First-principles data

HSE06 run on nickel iron telluride NiFeTe2 [P-4m2] finished: calculated energy gap = 0.67 eV
r²SCAN+U+rVV10 run on europium manganese iodide EuMnI4 [P2/m] finished: electron effective mass parallel to the layers = 0.56 m_0, DOS effective mass md* of the conduction band = 1.2 m_0, conduction band effective density of states Nc at 300 K = 3.3e+19 cm⁻³, separation between the lowest conduction band and the next one of the same spin = 0.25 eV, mh = 15 m_0, in-plane effective mass of holes = 9.9 m_0